Computed values

compound  symmetry  case  theory  remark  result
AuK2Sb  No. 63  vacancy-mediated potassium self-diffusion, ion charge: 1, path: the easiest  r2SCAN+rVV10 on a learned potential's paths  -  activation energy for migration 0.23 eV
tetragonal SnO  -  K_i migration, q=+1  DFT-r2SCAN  -  migration energy in the (0 0 1) plane 0.48 eV; upper-bound estimate of the three-dimensional migration energy barrier 1.46 eV
CdTe  F-43m  K migration by the interstitial mechanism, zinc-blende, charge +1  DFT-HSE06  -  E_mig for 3D diffusion 0.95 eV
SiC  -  N migration by the interstitial mechanism, 3C, charge +1, unpaired electrons: 2  RPA+ on r2SCAN's orbitals  If the spin changes on the way, to 0 unpaired electrons, the barrier in r2SCAN could be as low as 1.42 eV; If the spin changes on the way, to 0 unpaired electrons, the barrier in HSE06 could be as low as 1.19 eV; this method missed its lab check  barrier to long-range migration in 3D 2.68 eV
β-Si3N4  -  Ga_i migration, q=+1  DFT-r2SCAN  this method missed its lab check  diffusion barrier along [0 0 1] 0.03 eV
rutile TiO2  -  vacancy-mediated oxygen self-diffusion, q=+2  CCSD(T) embedded in RPA+  not checked against measurements  single-hop diffusion barrier at the second-shortest hop distance of 2.78 Å 1.28 eV
zinc blende GaP  -  migration of the Sn_Ga–v_Ga pair, q=-2  DFT-HSE06  -  E_mig for 3D diffusion 2.30 eV; highest transition state energy for dopant hopping 1.89 eV
rutile SnO2  -  interstitial vanadium diffusion, q=+4, unpaired electrons: 1  DFT-HSE06  -  migration energy barrier along the [0 0 1] direction 0.63 eV
TaC  Fm-3m  He migration by the interstitial mechanism, rock-salt  DFT-r2SCAN  -  E_mig for 3D diffusion 0.68 eV
β-Ga2O3  -  P_i migration, q=+3  RPA+ on HSE06's orbitals  this method missed its lab check  diffusion barrier along [0 1 0] 1.94 eV
rock salt LiCl  -  vacancy-mediated chlorine self-diffusion, q=+1  DFT-HSE06  -  migration energy for a nearest-neighbour jump of 3.61 Å 0.70 eV
zinc blende AlAs  -  Ag_i migration, q=+1  RPA+ on r2SCAN's orbitals  -  barrier to long-range migration in 3D 0.30 eV